DFT results

Formula & Symmetry & Theory & Remark & Mixing enthalpy with respect to P63mc InN and P63mc AlN [meV atom⁻¹] \\
\hline
ordered Al$_{0.375}$In$_{0.625}$N & Cm, no. 8 & LDA & doubtful: it includes the strain energy of another functional's geometry & 42.82 \\
Al2 In1 N3 & Cmc2$_{1}$, no. 36 & PBEsol & doubtful: it includes the strain energy of another functional's geometry & 6.947 \\
AlIn2N3 & Cmc21 & PW91 & doubtful: it includes the strain energy of another functional's geometry & 15.30 \\
ordered Al$_{0.625}$In$_{0.375}$N & Cm, no. 8 & PBE & - & 56.32 \\